DFT results

Within TASK, C6H12Se2 in P-1 (remark: doubtful) is found to have an electron effective mass of 3.42 m_e. Sc2Hf5ZrN8 in I4/mmm (-3% biaxial strain in the (110) plane) was studied in r²SCAN, where its volume equals 11.0 Å³/atom. NbMo2SiC4 in P3m1 (P3m1 order with 20% unlike pairs) was studied in GGA-PBEsol, where its volume equals 12.3 Å³/atom. Within rev-vdW-DF2, trigonal Ce2GeCl2 in P-3m1 (at 8 GPa) is found to have a change in volume of -15.42 %. tetragonal ZnMgCaSi2 in I-4m2 was studied in MACE-MPA-0 (machine-learned potential), where its bulk modulus equals 56 GPa. Ag12Al5In in P-62m was studied in HISS, where its density of states within about 0.4 eV of the Fermi level equals 0.230 states/eV per atom. hexagonal Mg3Au2Y3 in P-62m (using the Y3Au2Ag3 cell parameters) was studied in SG4, where its density of states within about 0.2 eV of the Fermi level equals 0.929 states/eV per atom. tetragonal CoVGe in P4/nmm was studied in r²SCAN, where its density of states within about 0.2 eV of the Fermi level equals 0.278 states/eV per atom. cubic ZnCuIrFe in F-43m was studied in PET-OMat-S (machine-learned potential), where its volume equals 13.2 Å³/atom. Sb in Im-3m (at 2 GPa) was studied in PBEsol+SOC, where its density of states within about 0.2 eV of the Fermi level equals 0.589 states/eV per atom and its mean Fermi velocity equals 14.56 10⁵ m/s. rhombohedral SnNi6Ca2C in R-3m (+1.2% (0001) biaxial strain) was studied in r²SCAN, where its volume equals 15.2 Å³/atom. Within SevenNet-l3i5 (machine-learned potential), IrCu11 in P-62m is found to have a shear modulus (Hill average) of 43.03 GPa, a Young's modulus (Hill average) of 118.8 GPa, an elastic constant C11 of 233.1 GPa, an elastic constant C12 of 164.1 GPa, an elastic constant C13 of 112.0 GPa and an elastic constant C33 of 255.9 GPa. Within r²SCAN, tetragonal MoSiC2 in P-4m2 (at 5 GPa) (remark: without LO-TO splitting) is found to have a highest zone-center phonon of 722 cm-1. Within TASK, triclinic C14H10P4 in P-1 is found to have an electron effective mass of 1.21 m_e. monoclinic GaMgF5 in C2/c (-3.6% (100) biaxial strain) was studied in r²SCAN, where its electron effective mass equals 0.58 m_e. Experimentally, unstrained CdSe (sphalerite, F-43m) has a band gap of 1.7 eV (300 K, direct). sphalerite-type cadmium(II) selenide (+2.25% strain along the [111] axis, no transverse cell relaxation) was studied in HSE, where its calculated band gap equals 1.40 eV. Within MN15-L, trigonal BiMgNaI6 in P312 is found to have an electron effective mass of 0.73 m_e. Within optPBE-vdW, Sr2Co2CuO5 in Amm2 is found to have a density of states within about 0.2 eV of the Fermi level of 0.665 states/eV per atom, a spin polarisation near the Fermi level of -51.41 % and a largest spin moment on one atom of 1.753 μB. Within EAM (force field), orthorhombic Cu3AgCo3 in Imm2 (remark: without LO-TO splitting) is found to have a highest zone-center phonon of 287 cm-1. Within r²SCAN, orthorhombic AlCu2Ag2 in Imm2 (uniaxial [100] strain of -1%) is found to have a density of states within about 0.2 eV of the Fermi level of 0.258 states/eV per atom and a uniaxial stress, positive in tension of -0.593 GPa. Within MS-PBEl, orthorhombic InAuSr in Pnma is found to have a density of states within about 0.4 eV of the Fermi level of 0.480 states/eV per atom. Within HSE, rhombohedral Al6N5As in R3 ((0001)-plane biaxial strain: +1%, cell clamped out of plane) is found to have a mean distance to the nearest neighbour of 1.954 Å, a shortest distance from As to its first shell of neighbours of 2.291 Å and a longest distance from As to its first shell of neighbours of 2.305 Å. monoclinic C8H10Sb2 in P21/c was studied in rVV10 (remark: without LO-TO splitting), where its highest zone-center phonon equals 2965 cm-1. rhombohedral AlAu6 in R-3 (at 5 GPa) was studied in r²SCAN, where its volume equals 16.8 Å³/atom.